First-principles data

Na5InO4 (P2/m) was studied in r²SCAN+rVV10, where its electron effective mass equals 0.30 mₑ.
Within GGA-PBEsol, AuCsMgSe$_2$ (No. 13) (remark: doubtful: it relaxed to a cell whose proportions differ from the given one's by over 8%) is found to have an electron effective mass of 0.37 mₑ.
BaCaOS (P63mc) was studied in AK13, where its electron effective mass equals 1.97 mₑ.
Within mBEEF, K2SF4Cl2 (I4/m) (remark: doubtful) is found to have an electron effective mass of 1.31 mₑ.
Al$_2$Ca$_2$Se$_5$ (No. 46) was studied in r²SCAN+D4, where its electron effective mass equals 0.41 mₑ.
PbSSe$_4$Zn$_4$ (No. 119) was studied in r²SCAN, where its electron effective mass equals 0.60 mₑ.
BaIn2Se4 (I422) was studied in r²SCAN (remark: doubtful), where its electron effective mass equals 0.35 mₑ.
Within r²SCAN, BiIn$_2$N$_6$Sc$_3$ (No. 156) is found to have an electron effective mass of 0.52 mₑ.
Within v2-sregTM, CF$_2$La$_2$ (No. 164) is found to have an electron effective mass of 0.67 mₑ.
CaClInS (No. 160) was studied in r²SCAN+rVV10, where its electron effective mass equals 0.93 mₑ.
La$_4$LiS$_8$Y (No. 82) was studied in GGA-PBEsol, where its electron effective mass equals 0.61 mₑ.
Within r²SCAN+D4, AgLiO$_2$ (No. 15) is found to have an electron effective mass of 1.05 mₑ.
Within LDA, Pd$_3$Si$_3$Ti$_2$Zr (No. 156) is found to have an electron effective mass of 0.97 mₑ.
Within r²SCAN, AlCu$_2$InS$_3$Se (No. 1) is found to have an electron effective mass of 0.17 mₑ.
Within TASK, KZnHgGaSe4 (I-4) is found to have an electron effective mass of 0.22 mₑ.
YInSSe (R3m) was studied in r²SCAN, where its electron effective mass equals 0.58 mₑ.